{"compound": "UTiI6", "space_group": "C2/m", "method": "r²SCAN+U+rVV10", "N_v at 300 K [cm⁻³]": 1.2e+20, "energy offset ΔE to the next same-spin valence band [eV]": 0.11, "depth of the opposite-spin valence-band top below the VBM [eV]": 0.83}
{"compound": "HfTi4Ru", "space_group": "C2/m", "method": "DFT (r2SCAN)", "remark": "metallic, and in good metals electrons carry most of the heat", "Pugh ratio (K/G)": 1.93, "compressional wave velocity [km/s]": 5.54, "transverse sound velocity [km/s]": 3.06, "average elastic wave velocity v_m [km/s]": 3.41, "T_D [K]": 395, "lower limit of lattice thermal conductivity [W/m-K]": 0.98}
{"compound": "intermetallic Rh5Ir7", "space_group": "#12", "method": "DFT (r2SCAN)", "ε_2 at 0.5 eV excluding the intraband (Drude) term": 168, "ε_2 at 0.75 eV excluding the intraband (Drude) term": 100, "ε_2 at 1 eV excluding the intraband (Drude) term": 83, "ε_2 at 1.25 eV excluding the intraband (Drude) term": 76, "ε_2 at 1.5 eV excluding the intraband (Drude) term": 63, "ε_2 at 2 eV excluding the intraband (Drude) term": 32}
{"compound": "intermetallic Y4Co2Cu", "space_group": "#8", "method": "DFT (r2SCAN)", "E_form [eV/atom]": -0.04}
{"compound": "I-type YbIr2Si2", "method": "DFT (r2SCAN)", "volume-normalized absorption cross section of a small nanosphere in water (400–700 nm) [μm²/μm³]": 20, "volume-normalized absorption cross section of a small nanosphere in water (700–1350 nm) [μm²/μm³]": 5.9}
{"compound": "Cs2K2NaReO6", "space_group": "#12", "method": "DFT (r2SCAN)", "V_zz(Cs) [×10²¹ V/m²]": 15.3, "Cs-site field-gradient asymmetry parameter": 0.35, "Cs NQCC (absolute value) [MHz]": 1.27, "maximum cesium nuclear quadrupole resonance (NQR) frequency [MHz]": 0.269, "V_zz(K) [×10²¹ V/m²]": 3.99, "K-site field-gradient asymmetry parameter": 0.62}
{"compound": "La2PtAu3Ge4", "space_group": "P-4m2", "method": "DFT (r2SCAN)", "ε_2 at 0.5 eV excluding the intraband (Drude) term": 66, "ε_2 at 0.75 eV excluding the intraband (Drude) term": 39, "ε_2 at 1 eV excluding the intraband (Drude) term": 27, "ε_2 at 1.25 eV excluding the intraband (Drude) term": 18, "ε_2 at 1.5 eV excluding the intraband (Drude) term": 19, "ε_2 at 2 eV excluding the intraband (Drude) term": 19}
{"compound": "Mg2RhIrO8 (magnesium rhodium iridium oxide)", "space_group": "#65", "method": "DFT (r2SCAN)", "net magnetization [Bohr magnetons per atom]": 0.17}
{"compound": "Ga", "space_group": "Cmcm", "method": "DFT (r2SCAN)", "volume-normalized absorption cross section of a small nanosphere in water (400–700 nm) [μm²/μm³]": 4.1, "volume-normalized absorption cross section of a small nanosphere in water (700–1350 nm) [μm²/μm³]": 1.7}
{"compound": "La8NiAl2", "space_group": "C2/m", "method": "DFT (r2SCAN)", "L* value": 84, "colour parameter a*": 0.00, "CIELAB b*": 0.00, "chroma in the CIE L*a*b* colour space": 0.00}
{"compound": "Sc4Pb2N (scandium lead nitride)", "space_group": "#139", "method": "DFT (r2SCAN)", "Sc–N nearest-neighbor distance [angstrom]": 2.20, "Sc–Pb nearest-neighbor distance [angstrom]": 3.04}
{"compound": "Ba5Sb2O10", "space_group": "Cmc21", "method": "DFT (r2SCAN)", "energy separation between the two highest valence bands [eV]": 0.00}